Relaxed structures from a DFT study of H2O adsorbed on Ru(0001) precovered with 1.9 (MeCp) per nm²

They can include metastable forms and reference structures, such as a clean host or a free molecule. Learned potentials proposed many of the starting structures, and made any amorphous part.

A slab (C18H23ORu100), relaxed in rev-vdW-DF2 with the first 50 atoms held:
142
Lattice="13.5531 0 0 -6.7765 11.7373 0 0 0 22.5" pbc="T T F"
Ru 0 1.565 6
Ru 2.711 1.565 6
Ru 5.421 1.565 6
Ru 8.132 1.565 6
Ru 10.842 1.565 6
Ru -1.355 3.912 6
Ru 1.355 3.912 6
Ru 4.066 3.912 6
Ru 6.777 3.912 6
Ru 9.487 3.912 6
Ru -2.711 6.26 6
Ru 0 6.26 6
Ru 2.711 6.26 6
Ru 5.421 6.26 6
Ru 8.132 6.26 6
Ru -4.066 8.607 6
Ru -1.355 8.607 6
Ru 1.355 8.607 6
Ru 4.066 8.607 6
Ru 6.776 8.607 6
Ru -5.421 10.955 6
Ru -2.711 10.955 6
Ru 0 10.955 6
Ru 2.711 10.955 6
Ru 5.421 10.955 6
Ru 1.355 0.782 8.138
Ru 4.066 0.782 8.138
Ru 6.777 0.782 8.138
Ru 9.487 0.782 8.138
Ru 12.198 0.782 8.138
Ru 0 3.13 8.138
Ru 2.711 3.13 8.138
Ru 5.421 3.13 8.138
Ru 8.132 3.13 8.138
Ru 10.843 3.13 8.138
Ru -1.355 5.477 8.138
Ru 1.355 5.477 8.138
Ru 4.066 5.477 8.138
Ru 6.777 5.477 8.138
Ru 9.487 5.477 8.138
Ru -2.711 7.825 8.138
Ru 0 7.825 8.138
Ru 2.711 7.825 8.138
Ru 5.421 7.825 8.138
Ru 8.132 7.825 8.138
Ru -4.066 10.172 8.138
Ru -1.355 10.172 8.138
Ru 1.355 10.172 8.138
Ru 4.066 10.172 8.138
Ru 6.777 10.172 8.138
Ru -0.005 1.564 10.274
Ru 2.708 1.569 10.279
Ru 5.423 1.571 10.267
Ru 8.131 1.564 10.278
Ru 10.837 1.572 10.252
Ru -1.357 3.907 10.277
Ru 1.354 3.908 10.291
Ru 4.061 3.918 10.261
Ru 6.777 3.913 10.259
Ru 9.485 3.908 10.276
Ru -2.703 6.258 10.284
Ru -0.003 6.255 10.271
Ru 2.706 6.26 10.29
Ru 5.413 6.256 10.275
Ru 8.126 6.253 10.27
Ru -4.065 8.609 10.268
Ru -1.352 8.612 10.257
Ru 1.349 8.604 10.263
Ru 4.069 8.607 10.279
Ru 6.777 8.599 10.257
Ru -5.431 10.951 10.284
Ru -2.715 10.957 10.273
Ru -0.007 10.954 10.287
Ru 2.717 10.956 10.286
Ru 5.426 10.957 10.259
Ru 1.396 0.806 12.326
Ru 4.049 0.789 12.325
Ru 6.8 0.759 12.323
Ru 9.476 0.802 12.324
Ru -0.006 3.129 12.335
Ru 2.69 3.107 12.332
Ru 10.863 3.149 12.331
Ru -1.361 5.421 12.339
Ru 4.037 5.511 12.342
Ru 9.505 5.466 12.314
Ru 2.724 7.809 12.326
Ru 5.43 7.801 12.334
Ru 8.134 7.822 12.316
Ru -4.078 10.201 12.325
Ru 1.366 10.196 12.319
Ru 12.199 0.795 12.422
Ru 5.405 3.113 12.376
Ru 8.14 3.119 12.435
Ru 1.362 5.465 12.364
Ru 6.798 5.491 12.378
Ru -2.734 7.822 12.351
Ru 0.017 7.843 12.37
Ru -1.357 10.181 12.432
Ru 4.054 10.164 12.351
Ru 6.796 10.167 12.398
C 5.726 4.509 14.434
C -1.277 7.345 14.417
C 5.584 9.719 14.445
C 11.319 0.076 14.487
C 12.739 0.301 14.534
C 7.227 2.72 14.516
C 5.782 3.053 14.504
C 7.997 3.931 14.543
C 7.062 5.074 14.492
C -2.565 8.036 14.481
C -0.194 8.301 14.495
C -2.239 9.475 14.5
C -0.811 9.645 14.542
C 4.266 10.364 14.481
C 6.627 10.717 14.514
H 1.361 4.421 14.738
O 1.384 5.405 14.734
H 2.342 5.63 14.748
H -1.161 6.299 14.726
H 4.841 5.07 14.754
H 5.721 8.685 14.781
H 10.586 0.796 14.86
H 7.586 1.77 14.919
H -2.944 10.217 14.884
H -0.357 1.181 14.985
H 8.997 4.002 14.974
H 7.267 6.012 15.012
H 8.897 7.979 15.047
H 0.745 8.067 14.996
H -5.966 10.542 15.003
H -0.323 10.501 15.011
H 4.841 1.195 15.103
H 9.735 6.409 15.148
H 3.034 8.714 15.137
H 2.2 10.29 15.12
H 3.782 2.612 15.21
C -3.7 7.492 15.312
C 3.161 9.792 15.335
C 4.817 2.269 15.359
H 5.073 2.375 16.431
H -3.515 7.659 16.39
H 3.384 9.924 16.411

A slab (C18H23ORu100), relaxed in rev-vdW-DF2 with the first 50 atoms held:
142
Lattice="13.5531 0 0 -6.7765 11.7373 0 0 0 22.5" pbc="T T F"
Ru 0 1.565 6
Ru 2.711 1.565 6
Ru 5.421 1.565 6
Ru 8.132 1.565 6
Ru 10.842 1.565 6
Ru -1.355 3.912 6
Ru 1.355 3.912 6
Ru 4.066 3.912 6
Ru 6.777 3.912 6
Ru 9.487 3.912 6
Ru -2.711 6.26 6
Ru 0 6.26 6
Ru 2.711 6.26 6
Ru 5.421 6.26 6
Ru 8.132 6.26 6
Ru -4.066 8.607 6
Ru -1.355 8.607 6
Ru 1.355 8.607 6
Ru 4.066 8.607 6
Ru 6.776 8.607 6
Ru -5.421 10.955 6
Ru -2.711 10.955 6
Ru 0 10.955 6
Ru 2.711 10.955 6
Ru 5.421 10.955 6
Ru 1.355 0.782 8.138
Ru 4.066 0.782 8.138
Ru 6.777 0.782 8.138
Ru 9.487 0.782 8.138
Ru 12.198 0.782 8.138
Ru 0 3.13 8.138
Ru 2.711 3.13 8.138
Ru 5.421 3.13 8.138
Ru 8.132 3.13 8.138
Ru 10.843 3.13 8.138
Ru -1.355 5.477 8.138
Ru 1.355 5.477 8.138
Ru 4.066 5.477 8.138
Ru 6.777 5.477 8.138
Ru 9.487 5.477 8.138
Ru -2.711 7.825 8.138
Ru 0 7.825 8.138
Ru 2.711 7.825 8.138
Ru 5.421 7.825 8.138
Ru 8.132 7.825 8.138
Ru -4.066 10.172 8.138
Ru -1.355 10.172 8.138
Ru 1.355 10.172 8.138
Ru 4.066 10.172 8.138
Ru 6.777 10.172 8.138
Ru 1.357 8.606 10.237
Ru -0.007 1.563 10.27
Ru 2.708 1.566 10.284
Ru 5.416 1.57 10.265
Ru 8.123 1.573 10.289
Ru 10.837 1.576 10.276
Ru -1.353 3.918 10.259
Ru 1.358 3.909 10.287
Ru 4.064 3.912 10.265
Ru 6.768 3.918 10.26
Ru 9.484 3.914 10.258
Ru -2.706 6.26 10.276
Ru 0 6.26 10.297
Ru 2.71 6.254 10.281
Ru 5.42 6.26 10.29
Ru 8.133 6.252 10.276
Ru -4.071 8.614 10.261
Ru -1.354 8.614 10.268
Ru 4.07 8.609 10.277
Ru 6.781 8.608 10.267
Ru -5.424 10.946 10.268
Ru -2.713 10.953 10.281
Ru -0.013 10.954 10.27
Ru 2.704 10.961 10.28
Ru 5.43 10.954 10.262
Ru 1.387 0.798 12.319
Ru 4.046 0.798 12.328
Ru 6.756 0.811 12.322
Ru 9.454 0.783 12.315
Ru 0.015 3.117 12.325
Ru 2.72 3.111 12.337
Ru 5.392 3.12 12.335
Ru -1.337 5.456 12.333
Ru 4.078 5.475 12.335
Ru 6.73 5.481 12.335
Ru 2.739 7.8 12.32
Ru 5.432 7.787 12.326
Ru 8.145 7.835 12.324
Ru -2.741 7.858 12.317
Ru -4.078 10.166 12.325
Ru 4.065 10.159 12.348
Ru 12.232 0.778 12.366
Ru 8.12 3.127 12.421
Ru 10.84 3.124 12.388
Ru 1.355 5.447 12.365
Ru 9.483 5.511 12.361
Ru -0.017 7.816 12.364
Ru 1.331 10.173 12.352
Ru -1.383 10.189 12.458
Ru 6.79 10.159 12.456
C 10.561 4.553 14.433
C 0.898 8.617 14.409
C 4.343 11.483 14.41
C 12.457 0.321 14.48
C 8.809 2.989 14.531
C 10.284 3.13 14.494
C 8.24 4.312 14.484
C 9.318 5.316 14.495
C -0.453 8.099 14.475
C -1.352 9.272 14.54
C 5.873 9.713 14.539
C 4.438 10.037 14.471
C 0.865 10.08 14.462
C -0.562 10.471 14.569
C 6.637 10.929 14.59
H 10.217 0.293 14.703
H 1.217 4.372 14.711
O 1.471 5.324 14.723
H 2.456 5.298 14.739
H 1.764 8.028 14.728
H 7.236 4.547 14.85
H -2.036 4.981 14.758
H 6.31 0.884 14.91
H 6.237 8.766 14.942
H 1.712 0.23 15.048
H 12.66 1.258 15.004
H 8.312 2.151 15.023
H 10.941 2.45 15.037
H -0.682 7.148 14.959
H -2.35 9.225 14.98
H 3.686 9.413 14.957
H 1.62 10.63 15.033
H 8.294 7.141 15.052
H 4.728 0.159 15.243
H -3.488 7.226 15.176
H -4.985 10.201 15.247
C 9.197 6.567 15.326
C -0.965 11.718 15.308
C -5.637 11.08 15.369
H 9.133 6.316 16.402
H -5.87 11.198 16.445
H -0.684 11.624 16.375

A slab (C18H23ORu100), relaxed in rev-vdW-DF2 with the first 50 atoms held:
142
Lattice="13.5531 0 0 -6.7765 11.7373 0 0 0 22.5" pbc="T T F"
Ru 0 1.565 6
Ru 2.711 1.565 6
Ru 5.421 1.565 6
Ru 8.132 1.565 6
Ru 10.842 1.565 6
Ru -1.355 3.912 6
Ru 1.355 3.912 6
Ru 4.066 3.912 6
Ru 6.777 3.912 6
Ru 9.487 3.912 6
Ru -2.711 6.26 6
Ru 0 6.26 6
Ru 2.711 6.26 6
Ru 5.421 6.26 6
Ru 8.132 6.26 6
Ru -4.066 8.607 6
Ru -1.355 8.607 6
Ru 1.355 8.607 6
Ru 4.066 8.607 6
Ru 6.776 8.607 6
Ru -5.421 10.955 6
Ru -2.711 10.955 6
Ru 0 10.955 6
Ru 2.711 10.955 6
Ru 5.421 10.955 6
Ru 1.355 0.782 8.138
Ru 4.066 0.782 8.138
Ru 6.777 0.782 8.138
Ru 9.487 0.782 8.138
Ru 12.198 0.782 8.138
Ru 0 3.13 8.138
Ru 2.711 3.13 8.138
Ru 5.421 3.13 8.138
Ru 8.132 3.13 8.138
Ru 10.843 3.13 8.138
Ru -1.355 5.477 8.138
Ru 1.355 5.477 8.138
Ru 4.066 5.477 8.138
Ru 6.777 5.477 8.138
Ru 9.487 5.477 8.138
Ru -2.711 7.825 8.138
Ru 0 7.825 8.138
Ru 2.711 7.825 8.138
Ru 5.421 7.825 8.138
Ru 8.132 7.825 8.138
Ru -4.066 10.172 8.138
Ru -1.355 10.172 8.138
Ru 1.355 10.172 8.138
Ru 4.066 10.172 8.138
Ru 6.777 10.172 8.138
Ru -2.713 6.266 10.246
Ru -0.002 1.562 10.265
Ru 2.706 1.567 10.283
Ru 5.414 1.571 10.27
Ru 8.13 1.559 10.276
Ru 10.843 1.563 10.288
Ru -1.36 3.906 10.268
Ru 1.348 3.91 10.261
Ru 4.062 3.911 10.261
Ru 6.778 3.914 10.263
Ru 9.494 3.914 10.273
Ru 0.005 6.258 10.293
Ru 2.719 6.25 10.281
Ru 5.428 6.259 10.27
Ru 8.13 6.258 10.295
Ru -4.07 8.613 10.269
Ru -1.354 8.613 10.275
Ru 1.36 8.61 10.273
Ru 4.064 8.607 10.256
Ru 6.771 8.61 10.282
Ru 2.709 10.949 10.27
Ru -5.422 10.953 10.271
Ru -2.719 10.959 10.272
Ru 0.003 10.951 10.262
Ru 5.421 10.952 10.28
Ru 12.208 0.749 12.331
Ru 1.342 0.76 12.338
Ru 4.016 0.759 12.32
Ru 9.516 0.765 12.314
Ru 0.01 3.093 12.316
Ru 8.135 3.119 12.319
Ru 1.345 5.483 12.322
Ru 6.771 5.492 12.329
Ru -2.715 7.842 12.319
Ru 0.026 7.798 12.322
Ru 2.725 7.827 12.323
Ru 5.401 7.859 12.325
Ru -4.087 10.172 12.329
Ru 4.087 10.154 12.332
Ru 6.772 10.19 12.337
Ru 6.81 0.772 12.366
Ru 2.7 3.125 12.435
Ru 5.415 3.116 12.366
Ru -1.358 5.474 12.363
Ru 4.07 5.505 12.39
Ru 9.473 5.466 12.367
Ru 8.11 7.835 12.36
Ru -1.365 10.152 12.367
Ru 10.846 3.098 12.455
Ru 1.369 10.16 12.453
C 5.062 4.642 14.436
C -2.917 5.845 14.417
C -1.052 11.48 14.426
C 7.059 0.328 14.479
C 3.458 2.926 14.528
C 4.915 3.19 14.469
C 10.059 3.57 14.532
C 2.771 4.189 14.52
C 9.504 4.941 14.472
C -1.675 5.075 14.476
C 3.763 5.287 14.526
C 0.494 9.722 14.549
C -0.944 10.034 14.487
C -2.057 3.647 14.571
C 1.248 10.942 14.587
H 4.822 0.278 14.736
H -2.983 6.889 14.743
O 8.04 7.99 14.721
H 7.07 8.162 14.71
H -5.124 8.896 14.706
H 5.978 5.148 14.762
H -0.143 2.677 14.938
H 1.769 4.329 14.934
H 9.895 0.233 15
H 7.252 1.261 15.017
H 3.038 2.024 14.977
H 5.623 2.574 15.028
H 9.507 2.739 14.979
H 8.57 5.222 14.96
H -0.811 5.455 15.03
H 0.87 8.781 14.958
H -1.697 9.412 14.973
H 2.599 7.031 15.06
H 12.004 1.636 15.217
H 4.354 7.255 15.207
C -1.184 2.67 15.312
H 3.179 10.217 15.254
C 3.538 6.528 15.35
C 2.534 11.103 15.353
H -1.154 2.938 16.386
H 3.476 6.274 16.426
H 2.311 11.261 16.426

A slab (C18H23ORu100), relaxed in rev-vdW-DF2 with the first 50 atoms held:
142
Lattice="13.5531 0 0 -6.7765 11.7373 0 0 0 22.5" pbc="T T F"
Ru 0 1.565 6
Ru 2.711 1.565 6
Ru 5.421 1.565 6
Ru 8.132 1.565 6
Ru 10.842 1.565 6
Ru -1.355 3.912 6
Ru 1.355 3.912 6
Ru 4.066 3.912 6
Ru 6.777 3.912 6
Ru 9.487 3.912 6
Ru -2.711 6.26 6
Ru 0 6.26 6
Ru 2.711 6.26 6
Ru 5.421 6.26 6
Ru 8.132 6.26 6
Ru -4.066 8.607 6
Ru -1.355 8.607 6
Ru 1.355 8.607 6
Ru 4.066 8.607 6
Ru 6.776 8.607 6
Ru -5.421 10.955 6
Ru -2.711 10.955 6
Ru 0 10.955 6
Ru 2.711 10.955 6
Ru 5.421 10.955 6
Ru 1.355 0.782 8.138
Ru 4.066 0.782 8.138
Ru 6.777 0.782 8.138
Ru 9.487 0.782 8.138
Ru 12.198 0.782 8.138
Ru 0 3.13 8.138
Ru 2.711 3.13 8.138
Ru 5.421 3.13 8.138
Ru 8.132 3.13 8.138
Ru 10.843 3.13 8.138
Ru -1.355 5.477 8.138
Ru 1.355 5.477 8.138
Ru 4.066 5.477 8.138
Ru 6.777 5.477 8.138
Ru 9.487 5.477 8.138
Ru -2.711 7.825 8.138
Ru 0 7.825 8.138
Ru 2.711 7.825 8.138
Ru 5.421 7.825 8.138
Ru 8.132 7.825 8.138
Ru -4.066 10.172 8.138
Ru -1.355 10.172 8.138
Ru 1.355 10.172 8.138
Ru 4.066 10.172 8.138
Ru 6.777 10.172 8.138
Ru 0.005 1.568 10.274
Ru 2.71 1.574 10.275
Ru 5.42 1.563 10.257
Ru 8.133 1.567 10.276
Ru 10.847 1.559 10.291
Ru -1.354 3.917 10.263
Ru 1.351 3.917 10.288
Ru 4.058 3.914 10.263
Ru 6.773 3.91 10.266
Ru 9.485 3.92 10.285
Ru -2.713 6.256 10.258
Ru 0.003 6.264 10.27
Ru 2.713 6.264 10.29
Ru 5.416 6.261 10.278
Ru 8.127 6.263 10.273
Ru -4.066 8.607 10.265
Ru -1.351 8.603 10.283
Ru 1.36 8.611 10.28
Ru 4.062 8.611 10.27
Ru 6.771 8.617 10.283
Ru -5.414 10.961 10.259
Ru -2.708 10.963 10.271
Ru 0.004 10.962 10.279
Ru 2.709 10.951 10.259
Ru 5.419 10.952 10.262
Ru 1.377 0.792 12.335
Ru 9.47 0.79 12.317
Ru 0.015 3.124 12.328
Ru 2.662 3.135 12.342
Ru 8.164 3.124 12.325
Ru 10.833 3.109 12.32
Ru 4.074 5.506 12.331
Ru 6.761 5.492 12.324
Ru -2.721 7.844 12.349
Ru 2.704 7.829 12.338
Ru 5.413 7.778 12.329
Ru 8.101 7.818 12.322
Ru 0.044 7.854 12.336
Ru 1.35 10.145 12.329
Ru -4.056 10.174 12.316
Ru -1.338 10.16 12.316
Ru 4.063 0.759 12.388
Ru 6.786 0.782 12.429
Ru 12.185 0.792 12.364
Ru 5.425 3.157 12.361
Ru -1.363 5.459 12.379
Ru 1.369 5.477 12.361
Ru 9.477 5.472 12.426
Ru 6.794 10.157 12.366
Ru 4.061 10.169 12.454
C 4.331 2.123 14.434
C -1.556 6.729 14.431
C 6.54 11.505 14.43
C 12.005 0.394 14.488
C 6.066 0.543 14.542
C 4.595 0.701 14.504
C 6.651 1.855 14.495
C 5.583 2.879 14.487
C 10.174 5.247 14.539
C -1.902 5.33 14.507
C 9.662 6.591 14.489
C -2.77 7.551 14.476
C 6.389 10.064 14.487
C 4.939 9.796 14.554
C 4.23 11.041 14.588
H 0.682 0.288 14.727
H 1.636 4.497 14.737
O 1.426 5.459 14.731
H 2.304 5.906 14.739
H 3.38 2.561 14.756
H -0.581 7.113 14.752
H 9.176 0.41 14.937
H 7.646 2.087 14.884
H 8.674 6.87 14.867
H 3.923 0.01 15.016
H 11.85 1.343 15.01
H 9.643 4.417 15.007
H -1.26 4.59 14.988
H 4.536 8.867 14.963
H 7.121 9.414 14.97
H -0.223 11.417 14.995
H 6.639 4.663 15.115
H -3.709 9.406 15.088
H 4.874 4.805 15.183
H -1.929 9.421 15.153
H 2.262 10.393 15.222
C 5.713 4.11 15.35
C -2.819 8.796 15.327
C 2.934 11.259 15.319
H 5.735 3.835 16.422
H -2.855 8.538 16.403
H 3.137 11.433 16.394
